Calculations on the 24 Ga atoms in amorphous In-Ga oxide (In:Ga = 2:1) (defect-free, quenched sample 4) with r2SCAN (remark: not checked against measurements; a learned potential made the glass) yield an average initial-state Ga 1s binding energy shift of the 7 atoms coordinated by 4 O, relative to the average over all Ga atoms of -0.03 eV and an average initial-state Ga 1s binding energy shift of the 16 atoms coordinated by 5 O, relative to the average over all Ga atoms of 0.02 eV.